Crystal; Symmetry; Case; Theory; Remark; Result
hydroxylated (101) face of α-cristobalite SiO2 with 4.9 OH nm⁻² present as single silanols; -; "loss peak (mostly the O-H stretch of OH bonded to Ru and Si) in the infrared difference spectrum (after less before, reacting groups only, field normal to the surface, 20 cm-1 line width) of the step O-Ru(EtCp)* + N2H4 → O-Ru(NHNH2)* + EtCpH (earlier: Ru(EtCp)(dmpd) binds at O-H and loses dmpd as Hdmpd; dmpd = 2,4-dimethylpentadienyl), in-plane cell area of 1.6 nm²"; r2SCAN+rVV10; "such values missed their lab check in r2SCAN+rVV10; the product may have lower forms"; ν̃_harm 3789 1/cm
a-InGaZnO4 with 6.9 surface OH sites per nm²; -; "band of the bend of OH bonded to Ga and In (the higher in wavenumber of 2 such; one mode per cell) at the reacting site before the step O-ZrCl3* + H2O → O-ZrCl2(OH)* + HCl (earlier: ZrCl4 binds at O-H and loses Cl as HCl), in-plane cell area of 1.2 nm²"; DFT (PBEsol); "such values missed their lab check in r2SCAN+rVV10; one small patch, and a learned potential made the glass; other bonds also changed, which the equation doesn't show"; ν̃_harm 1105 1/cm
pristine Ge(001)(2×1); -; band of the Ge-Si stretch of SiH2 bonded to C and Ge (one mode per cell) at the reacting site after the step SiH3CH3(g) → SiH2CH3* + H* (at the two atoms of one dimer (bare Ge and bare Ge)), in-plane cell area of 2.6 nm²; DFT (PBEsol); the product may have lower forms; ν̃_harm 335 1/cm
hydroxylated m-HfO2(001) surface at a bridging OH coverage of 7.6 nm⁻²; -; band of the Mo-Cl stretch of Cl bonded to Mo (one mode per cell) at the reacting site after the step O-H* + MoO2Cl2 → O-MoO2Cl* + HCl, in-plane cell area of 1.1 nm²; DFT (PBEsol); "such values missed their lab check in r2SCAN+rVV10; the product may have lower forms; less sure, as it couples to atoms that were held"; ν̃_harm 318 1/cm
pristine Ir(111) slab; -; "band of the bend of SiH bonded to Cl and two Ir (the lower in wavenumber of 2 such; one mode per cell) at the reacting site before the step SiH2Cl* → SiH2* + Cl* (earlier: SiH2Cl2 dissociates at its bond to Cl), in-plane cell area of 1.0 nm²"; r2SCAN+rVV10; "such values missed their lab check in r2SCAN+rVV10; one H had left the Si atom beforehand, which the equation doesn't show"; "ν̃_harm 602 1/cm; harmonic frequency ω of the deuterated analog (D for H) 438 1/cm"
GaN; -; complex formed by a Mn substitutional on Ga and a P substitutional on N, charge +1, Cs but nearly C3v symmetry, local vibrational mode: the 2nd highest of 3, in a phonon gap; PBEsol at r2SCAN's lattice; its lab check passed, but had no case like this; ν_harm 413 1/cm
Si; -; complex formed by a B substitutional and Cr at an interstitial site, charge +1, Cs but nearly C3v symmetry, local vibrational mode: the 2nd highest of 2; RPBE at r2SCAN's lattice; -; harmonic wavenumber for a supercell of 64 lattice sites with single-k-point sampling 538 1/cm
pristine Mo(110) slab; -; band of the skeletal bend at CH bonded to two C and two Mo (one mode per cell) at the reacting site after the step Pt(MeCp)Me3 → Pt(MeCp)Me2* + Me*, in-plane cell area of 1.1 nm²; r2SCAN+rVV10; "such values missed their lab check in r2SCAN+rVV10; other bonds also changed, which the equation doesn't show; the product may have lower forms"; ν̃_harm 636 1/cm
Si3N4(0001) (β phase, clean surface); -; "band of the symmetric N-C stretch of CH3 bonded to N (mixed with the rock of CH3 bonded to N; Si-N stretch of N bonded to two C and Si; one mode per cell) at the reacting site after the step SiMe3(NMe2) → SiMe3* + NMe2*, in-plane cell area of 1.5 nm²"; DFT (PBEsol); "such values missed their lab check in r2SCAN+rVV10; the product may have lower forms"; ν̃_harm 996 1/cm
α-Al2O3; R-3c; C on O's site next to F on O's site, charge -3, C1 symmetry, local vibrational mode: the highest of 2; r2SCAN meta-GGA; its lab check passed, but had no case like this; "ν_harm 1005 1/cm; harmonic wavenumber for a supercell of 80 lattice sites with single-k-point sampling 1011 1/cm; harmonic LVM frequency (defect carbon as ¹³C instead of ¹²C) 973 1/cm"
alpha-SnO; -; complex formed by a N substitutional on O and the O vacancy, charge +1, C1 symmetry, local vibrational mode: the only one; RPBE at r2SCAN's lattice; its lab check passed, but had no case like this; ν_harm 581 1/cm
MgO; -; complex formed by an Al substitutional on Mg and H at an interstitial site, charge 0, Cs symmetry, local vibrational mode: the highest of 4; PBEsol at r2SCAN's lattice; -; harmonic wavenumber for a supercell of 78 lattice sites with single-k-point sampling 1789 1/cm
zinc-blende InP; F-43m; O on P's site next to P on In's site, charge +3, C3v symmetry, further mode above the host's phonon bands: the 3rd highest of 3, largest on a P with 4 In as neighbours; r2SCAN meta-GGA; -; ν_harm 355 1/cm
bare W(110); -; "band of the bend of CH bonded to two C and two W (mixed with the bend of CH bonded to two C and three W; the 4th highest in wavenumber of 5 such; one mode per cell) at the reacting site after the step RuCp2 → Ru(C5H5)* + C5H5*, 1.1 nm² cell"; r2SCAN+rVV10; "such values missed their lab check in r2SCAN+rVV10; the product may have lower forms"; ν̃_harm 807 1/cm
A-type La2O3; -; complex formed by a Zr substitutional on La and H at an interstitial site, charge 0, C1 but nearly Cs symmetry, local vibrational mode: the highest of 5; PBEsol at r2SCAN's lattice; the structure may be metastable in r2SCAN; harmonic wavenumber for a supercell of 70 lattice sites with single-k-point sampling 1060 1/cm
zinc-blende AlAs; F-43m; C on As's site next to O on As's site, charge 0, Cs symmetry, local vibrational mode: the 2nd highest of 12 found about its light atoms; HSE06 at r2SCAN's lattice; further local modes may be missing; harmonic wavenumber for a supercell of 64 lattice sites with single-k-point sampling 615 1/cm
GaAs; -; complex formed by a N substitutional on As and the Ga vacancy, charge -1, C3v symmetry, local vibrational mode: the 2nd highest of 2; r2SCAN meta-GGA; "the ground state's spin is unsure; the cell may be too small"; "ν_harm 304 1/cm; harmonic wavenumber for a supercell of 64 lattice sites with single-k-point sampling 300 1/cm; harmonic wavenumber after ¹⁴N → ¹⁵N isotopic substitution at the defect N atom 298 1/cm"
AlN(10-10) passivated with one NH2 group on every outermost Al and one H atom on every outermost N; -; "band of the rock of NH2 bonded to Al (the lower in wavenumber of 2 such; 2 modes per cell) at the reacting site after the step N-H* + HfCl4 → N-HfCl3* + HCl, in-plane cell area of 0.9 nm²"; HSE06-D3(BJ); "the product may have lower forms; less sure, as it couples to atoms that were held"; intensity-weighted ⟨ν̃_harm⟩ 697 1/cm
bare Ru(0001); -; band of the symmetric W-F stretch of F bonded to W (one mode per cell) at the reacting site before the step WF4* → WF3* + F* (earlier: WF6 dissociates at its bond to F, then the fragment gives F to the face), 1.0 nm² cell; rev-vdW-DF2; such values missed their lab check in r2SCAN+rVV10; ν̃_harm 670 1/cm
zinc-blende SiC; -; complex formed by a N substitutional on C and H at an interstitial site, 3C polytype, charge 0, C2v symmetry, local vibrational mode: the 2nd highest of 4; RPBE at r2SCAN's lattice; -; ν_harm 1424 1/cm
2H-MoS2; No. 194; complex formed by a N substitutional on S and a W substitutional on Mo, 2H polytype, at the measured lattice, charge 0, Cs symmetry, local vibrational mode: the 2nd highest of 3; RPBE; -; ν_harm 559 1/cm
hydroxylated m-ZrO2(001) surface at a bridging OH coverage of 7.5 nm⁻²; -; band of the antisymmetric C-H stretch of CH3 bonded to Si (6 modes per cell) at the reacting site after the step O-H* + SiMe3(NMe2) → O-SiMe3* + HNMe2, in-plane cell area of 1.1 nm²; r2SCAN+rVV10; "such values missed their lab check in r2SCAN+rVV10; the product may have lower forms"; "intensity-weighted ⟨ν̃_harm⟩ 3089 1/cm; band position with Morse anharmonic correction 2962 1/cm; harmonic frequency ω of the deuterated analog (D for H) 2285 1/cm"